Calculated properties

AuCuSnBi (P3m1) was studied in SevenNet-l3i5 (machine-learned potential), where its GH equals 16.01 GPa, its E_Hill equals 44.87 GPa, its C11 equals 92.46 GPa, its C12 equals 66.58 GPa, its C13 equals 65.81 GPa and its C33 equals 101.2 GPa.
HfAuAl (F4̄3m) was studied in PET-OMat-S (machine-learned potential), where its GH equals 49.49 GPa, its E_Hill equals 131.6 GPa, its C11 equals 183.0 GPa, its C12 equals 100.8 GPa, its C44 equals 56.01 GPa and its Poisson's ratio νH in the Hill approximation equals 0.329.